4H-SiC [P63mc], Be on C's site, 4H polytype, charge +3, spin 1/2, on the quasi-cubic site of C, about C1 symmetry, nucleus: Be with 3 C at 1.83 to 1.84 Å and 6 Si at 2.24 to 2.37 Å, part of the defect, 3.9 Å from the atom with the most spin / HSE / principal ⁹Be hyperfine coupling smallest in magnitude -10.8 MHz / principal ⁹Be hyperfine coupling of middle magnitude -11 MHz / ⁹Be hyperfine tensor principal value of greatest absolute size -16.1 MHz